Calculations on YCuZrS4 in Imma with r²SCAN yield an electric field gradient (EFG) Vzz at zirconium nuclei of -3.90 ×10²¹ V/m², an asymmetry parameter of the electric field gradient at Zr of 0.49, a magnitude of the Zr quadrupole coupling constant of 16.6 MHz and a frequency of the uppermost Zr NQR line of 4.77 MHz.
With r²SCAN, we obtain for Sc2IrAuC in P4/mmm an electric field gradient (EFG) Vzz at scandium nuclei of -6.56 ×10²¹ V/m², an asymmetry parameter of the electric field gradient at Sc of 0.41, a magnitude of the Sc quadrupole coupling constant of 34.9 MHz, a frequency of the uppermost Sc NQR line of 7.34 MHz, an electric field gradient (EFG) Vzz at carbon nuclei of -2.76 ×10²¹ V/m² and an asymmetry parameter of the electric field gradient at C of 0.00.
Calculations on NbMn4Fe in F-43m with r²SCAN yield an electric field gradient (EFG) Vzz at niobium nuclei of -3.08 ×10²¹ V/m², an asymmetry parameter of the electric field gradient at Nb of 0.00, a magnitude of the Nb quadrupole coupling constant of 23.8 MHz, a frequency of the uppermost Nb NQR line of 3.97 MHz, an electric field gradient (EFG) Vzz at manganese nuclei of -2.30 ×10²¹ V/m² and an asymmetry parameter of the electric field gradient at Mn of 0.52.
With r²SCAN, we obtain for TmMn2Ge2 in I4/mmm an electric field gradient (EFG) Vzz at manganese nuclei of -0.26 ×10²¹ V/m², an asymmetry parameter of the electric field gradient at Mn of 0.10, a magnitude of the Mn quadrupole coupling constant of 2.04 MHz, a frequency of the uppermost Mn NQR line of 0.610 MHz, an electric field gradient (EFG) Vzz at germanium nuclei of 8.43 ×10²¹ V/m² and an asymmetry parameter of the electric field gradient at Ge of 0.00.